First-principles data

| Crystal | Space group | Theory | Calculated energy gap [eV] |
|---|---|---|---|
| Hf2ZrVN4 | P3m1 | mBEEF | 0.0 |
| SrCaSn<sub>2</sub>TeS<sub>3</sub> | Pm, no. 6 | HSE06 hybrid DFT | 1.5 |